Calculated properties

According to r²SCAN, a neutral hydrogen interstitial (H_i) in Ni1 Pt14 V1 (No. 123) (32-atom cell) has a spin polarization around the Fermi energy of -1.28 % and a largest on-site spin moment of 1.110 μ_B.
At the r²SCAN level, Cl6 Mn1 Rb1 V1 (No. 149) shows a spin polarization around the Fermi energy of 100 % and a largest on-site spin moment of 4.523 μ_B.
At the r²SCAN level, Al6 Co4 Ni1 Rh1 (No. 44) shows a spin polarization around the Fermi energy of 38.89 % and a largest on-site spin moment of 0.658 μ_B.
According to BEEF-vdW, Co1 Ga1 Ir1 Sc1 (110) (No. 216) (10.7 Å film) (remark: doubtful) has a spin polarization around the Fermi energy of -20.32 %.
According to r²SCAN, rock-salt TmAs (110) (No. 225) (6.1 Å film) has a spin polarization around the Fermi energy of -67.53 % and a largest on-site spin moment of 1.799 μ_B.
At the r²SCAN level, a platinum atom occupying a cobalt lattice site (Pt_Co) in Al1 Co1 Ni1 Ti1 (No. 216) (1 in 8) shows a spin polarization around the Fermi energy of 3.90 %, a total spin magnetic moment of the cell of 15.31 μ_B and a largest on-site spin moment of 1.409 μ_B.
According to GGA-PBEsol, Mn1 Ni2 (001) (No. 141) (10.8 Å film) (remark: doubtful) has a spin polarization around the Fermi energy of 35.09 %.
According to r²SCAN, Al1 Co1 Nb1 Pt1 (No. 22) has a spin polarization around the Fermi energy of -9.75 %, a Hill shear modulus of 64.50 GPa, a Young's modulus (Voigt–Reuss–Hill average) of 174.1 GPa, a largest on-site spin moment of 1.449 μ_B, a ν_VRH of 0.350 and a polycrystalline longitudinal sound velocity of 5.126 km s⁻¹.
At the HSE level, a cadmium atom occupying an aluminum lattice site (Cd_Al) in Heusler TaCo2Al (1 in 8) (remark: doubtful) shows a spin polarization around the Fermi energy of 5.55 %.
At the HSE12s level, the (110) surface of Sc5Co4Sn (P4/mmm) (6.5 Å film) (remark: doubtful) shows a spin polarization around the Fermi energy of -25.69 % and a largest on-site spin moment of 1.799 μ_B.
At the rMS-RPBEl level, Fe1 Rh4 Si2 (10-11) (No. 166) (3.5 Å film) (remark: doubtful) shows a spin polarization around the Fermi energy of -16.82 %.
According to WC, a (100) thin film of Au3 Mn1 (about 8 Å thick, with Ag for the outermost Au) (remark: doubtful) has a spin polarization around the Fermi energy of -31.94 %.